{"compound": "GaMe3 adsorbed on Si0.5Ge0.5(100)-(2×1), with one H on each dimer atom", "system": "coverage 0.82 per nm², reacted: split into GaC2H6 (on Ge) and CH3 (on Si), 1 Ga-C bond opened", "method": "ωB97M-V//r²SCAN+rVV10", "remark": "not checked against measurements; one random arrangement of the alloy; other products may be lower", "reactive adsorption energy relative to the gas-phase molecule (negative = exothermic) [eV]": -0.89}
{"compound": "CF2 over W(110) half covered by a (2×1) O adlayer in threefold hollows", "system": "coverage 0.88 per nm², reacted: split into CF (on W) and F (on W), 1 C-F bond opened", "method": "r²SCAN+rVV10", "remark": "not checked against measurements; other products may be lower", "reactive adsorption energy relative to the gas-phase molecule (negative = exothermic) [eV]": -4.15}
{"compound": "acetylacetone (enol) adsorbed on amorphous SiO2 with 2.1 OSiMe3 and 2.1 OH per nm²", "system": "coverage 0.69 per nm², reacted: C6H11O2 (with CH3 from the surface, on Si)", "method": "rev-vdW-DF2//r²SCAN+rVV10", "remark": "not checked against measurements; one small patch, and a learned potential made the glass; the surface is metastable, as it has a lower form; other products may be lower", "reactive adsorption energy relative to the gas-phase molecule (negative = exothermic) [eV]": -0.94}
{"compound": "TiBr4 adsorbed on bare Mo(110)", "system": "coverage 0.89 per nm², reacted: split into TiBr2 (on Mo) and 2 × Br (on Mo), 2 Br-Ti bonds opened", "method": "r²SCAN+rVV10", "remark": "this method missed its lab check; other products may be lower", "reactive adsorption energy relative to the gas-phase molecule (negative = exothermic) [eV]": -4.87}
{"compound": "trifluoroacetylacetone (enol) adsorbed on Si(100)-(2×1), with one H on each dimer atom", "system": "coverage 0.85 per nm², reacted: C5H6O2F3 (with H from the surface, on Si), 1 O-H bond opened and 1 O-H bond formed", "method": "r²SCAN+rVV10", "remark": "not checked against measurements; other products may be lower", "reactive adsorption energy relative to the gas-phase molecule (negative = exothermic) [eV]": -1.40}
{"compound": "CO2 adsorbed on bare TiN(111), ending in Ti", "system": "coverage 1.08 per nm², reacted: split into CO (on Ti) and O (on Ti), 1 C-O bond opened", "method": "rev-vdW-DF2", "remark": "the same calculation in r2SCAN+rVV10 missed its lab check; other products may be lower", "reactive adsorption energy relative to the gas-phase molecule (negative = exothermic) [eV]": -5.66}
{"compound": "SiMe2Cl2 adsorbed on bare anatase TiO2(101)", "system": "coverage 0.86 per nm², reacted: split into SiC2H6Cl (on O and Ti) and Cl (on Ti), 1 Si-Cl bond opened", "method": "RPBE-D3//r²SCAN+rVV10", "remark": "not checked against measurements; other products may be lower", "reactive adsorption energy relative to the gas-phase molecule (negative = exothermic) [eV]": -1.14}
{"compound": "HI(ads) on a-HfO2, OH site density 6.7 /nm²", "system": "coverage 0.84 per nm², reacted: split into I (on Hf) and H (on O), 1 I-H bond opened", "method": "RPBE-D3//r²SCAN+rVV10", "remark": "not checked against measurements; one small patch, and a learned potential made the glass; other products may be lower", "reactive adsorption energy relative to the gas-phase molecule (negative = exothermic) [eV]": -1.33}
{"compound": "O3/Ge(100)-p(2×2), clean surface with buckled dimers", "system": "coverage 0.78 per nm², reacted: split into O (on Ge) and O2 (on Ge), 1 O-O bond opened", "method": "ωB97M-V//r²SCAN+rVV10", "remark": "the same calculation in r2SCAN+rVV10 missed its lab check; other products may be lower", "reactive adsorption energy relative to the gas-phase molecule (negative = exothermic) [eV]": -6.99}
{"compound": "WF6(ads) on bare β-phase Si3N4(0001)", "system": "coverage 0.67 per nm², reacted: split into WF4 (on N and Si) and 2 × F (on Si), 2 W-F bonds opened", "method": "HSE06-D3//r²SCAN+rVV10", "remark": "not checked against measurements; the surface is metastable, as it has a lower form", "reactive adsorption energy relative to the gas-phase molecule (negative = exothermic) [eV]": -6.90}
{"compound": "AlMe3 adsorbed on bare α-Al2O3(0001)", "system": "coverage 0.73 per nm², reacted: split into AlCH3 (on O) and 2 × CH3 (on Al), 2 Al-C bonds opened", "method": "HSE06-D3//r²SCAN+rVV10", "remark": "not checked against measurements; counts from the monomer, though the vapour can be largely dimers; other products may be lower", "reactive adsorption energy relative to the gas-phase molecule (negative = exothermic) [eV]": -4.59}
{"compound": "F2 on H-covered Ru(0001) (θ_H = 1 ML, fcc hollows)", "system": "coverage 0.99 per nm², reacted: split into HF (with H from the surface, unbound) and F (on Ru), 1 F-F bond opened", "method": "RPBE", "remark": "not checked against measurements", "reactive adsorption energy relative to the gas-phase molecule (negative = exothermic) [eV]": -4.93}